DFT results

Compound	Space group	Case	Functional	Work function [eV]
Ti2Mo2Rh (1 1 0)	I4/mmm, tetragonal	film thickness 8.8 Å	HSE06	4.4
FePd3 (11-20)	R-3m, rhombohedral	film thickness 6.8 Å	r2SCAN	4.5
Ag8In3 (1 1 0)	C2/m, monoclinic	film thickness 11.2 Å	LDA	4.5
HfNbWC3 (11-20)	P3m1, trigonal	film thickness 9.5 Å	r2SCAN+D3(BJ)	3.7
FeCo2Ni2 (1 1 0)	I4mm, tetragonal	film thickness 5.2 Å	HSE06	4.4
Ti2ZnN	Cmcm	(001) surface, 4.1 Å film	r2SCAN	3.7
TiMo11 (0 1 0)	Cmmm, orthorhombic	film thickness 13.2 Å	r2SCAN	4.6
Ti3MoC3N (11-20)	R3m, rhombohedral	film thickness 6.0 Å	r2SCAN+SOC	3.8